When interstitial Cl in Ni2Si (Pnma) (under 1 bar of Cl2, if no compound forms) is calculated with PBEsol on rescaled r2SCAN geometries (remark: not checked against measurements; the small cell strains the interstitial, raising its energy), the log10 of the chlorine solubility (atoms per host atom) at 100 °C is -82.4, the log10 of the chlorine solubility (atoms per host atom) at 400 °C is -47.9 and the log10 of the chlorine solubility (atoms per host atom) at 800 °C is -31.9. When the bound vacancy–chlorine pair in gold (Fm$\bar{3}$m, cubic) (vacancies in equilibrium, under 1 bar each of HCl and H2, if no compound forms) is calculated with RPBE on rescaled r2SCAN geometries (remark: not checked against measurements), the log10 of the chlorine solubility (atoms per host atom) at 100 °C is -34.3, the log10 of the chlorine solubility (atoms per host atom) at 400 °C is -20.9 and the log10 of the chlorine solubility (atoms per host atom) at 800 °C is -14.6.